First-principles data

When SbNO (space group Cc, no. 9) is calculated with HSE06 hybrid DFT, the K0 is 20 GPa.
We ran PET-OMat-S (machine-learned potential) on WZrSrO6 (space group P312, no. 149) and found that its single-crystal elastic constant C44 is 32.40 GPa, its Poisson's ratio (Hill) is 0.304, its longitudinal acoustic velocity (polycrystalline average) is 5.080 km s⁻¹, its transverse elastic wave velocity in the polycrystal is 2.694 km s⁻¹ and its Debye temperature (elastic) is 361.9 K.
When LiNbCoAl (space group F-43m) is calculated with SG4, the K0 is 155 GPa.
We ran GW (G₀W₀@PBE) on TeAsCl (space group C2/m) and found that its computed energy gap is 0.76 eV.
When InAlPAs (space group Pmn21) is calculated with MACE-MPA-0 (machine-learned potential), the wavenumber of the lowest-lying optical phonon at the Brillouin zone centre (negative if imaginary) is 67.08 1/cm.
When Al5Ti4Cu (space group P4/mmm, no. 123) is calculated with PET-MAD-S 1.6 (machine-learned potential), the wavenumber of the lowest-lying optical phonon at the Brillouin zone centre (negative if imaginary) is 81.11 1/cm.
When Bi2InAu2Ag (space group P-4m2, no. 115) (cell parameters taken from AgAu2InSb2) is calculated with WC, the density of states N(E) averaged over approximately EF ± 0.2 eV is 0.369 states/eV per atom.
When Sn3SeTe2 (space group I4/mmm, no. 139) (under uniaxial strain of +1.5% in the [001] direction) is calculated with WC, the average volume per atom is 30.5 A^3/atom.
When Ba3Fe2GeO9 (space group P-3m1) (on the lattice of Ba3Fe2SnO9) is calculated with HLE17, the computed energy gap is 0.00 eV.
When SnPdTeSe3 (space group P21, no. 4) (under uniaxial strain of +1% in the [010] direction) is calculated with HSE06 hybrid DFT, the computed smallest valence-to-conduction band gap at the same k-point is 0.855 eV.
When Sn3AlY12 (space group P4/mmm, no. 123) ([110]–[001] shear strain: +2.25%) is calculated with DFT (PBEsol), the density of states N(E) averaged over approximately EF ± 0.4 eV is 1.194 states/eV per atom, the strain-induced change in total energy is 1.640 meV/atom and the shear stress τ is 0.870 GPa.
We ran DFT (PBEsol) on Mn2PbSeTe2 (space group P3m1, no. 156) (remark: not the ground state) and found that its net magnetization is 1.62 μ_B/atom.